[r²SCAN+rVV10//rev-vdW-DF2] the reaction NBN* → BN* + N* on Mo(110) (remark: not checked against measurements): reaction energy with each species adsorbed separately = -0.27 eV
[r²SCAN+rVV10//rev-vdW-DF2] decomposition of surface-bound CHCHCH to surface-bound CHCHC and hydrogen adatom on Rh(211) (remark: not checked against measurements; the slab's lower magnetic state isn't used): reaction energy with each species adsorbed separately = -0.59 eV
[r²SCAN+rVV10//rev-vdW-DF2] reaction Ru(cod)(CO)3* → Ru(cod)(CO)2* + CO* on Ru(0001), cod: 1,5-cyclooctadiene (remark: this method puts whole depositions too far uphill; a ligand is bound by another atom than usual): reaction energy with each species adsorbed separately = -0.41 eV
[optB88-vdW//r²SCAN+rVV10] W(110) (clean surface), reaction MoCl5 → MoCl4* + Cl* at a full inhibitor layer of 3-hexyne (bound by hexyne → C6H9* + ½ H2; 3.4 per nm²), 1.48 nm² surface unit cell (remark: not checked against measurements; the inhibitors move aside, over an unknown barrier): energy of the adsorbed products relative to the separated reactants = 0.27 eV
[optB88-vdW//r²SCAN+rVV10] methyl-functionalized amorphous SiO2 (model of SiOCH) with 2.8 Si-CH3/nm² and 1.4 OH/nm², reaction C-H* + RuO4 → C-(RuO4·H)*, 1.45 nm² surface unit cell (remark: not checked against measurements; one patch of a glass that a learned potential made; the slab may have a lower form): reaction energy from the separated reactants to the adsorbed products, with the surface annealed = -1.23 eV
[rev-vdW-DF2] *CH3F → *CH3 + *F on theta-CuAl2(001) (Al-terminated) (remark: not checked against measurements): reaction energy with each species adsorbed separately = -2.43 eV
[r²SCAN+rVV10//rev-vdW-DF2] the reaction IrCl(CO)3* + SiH3* → Ir(CO)3* + SiH3Cl* on Ir(111) (remark: this method puts whole depositions too far uphill): reaction energy with each species adsorbed separately = 0.92 eV
[rev-vdW-DF2//r²SCAN+rVV10] bare Cu(110), etch step XeF2(g) → F (on 2 Cu) + XeF (on 2 Cu) (XeF2 breaking its Xe-F bond), 1.08 nm² cell (remark: not checked against measurements): ΔE from the separated reactants to the product = -2.35 eV